Calculated properties

compound & symmetry & functional & magnetization M [μB/atom] \\
\hline
MnFe$_3$ & P4/mmm, no. 123 & r²SCAN & 1.90 \\